{"formula": "SnTa3S6", "sg": "P6_3/mcm", "xc": "r²SCAN+rVV10", "volume per atom [A^3/atom]": 20.8}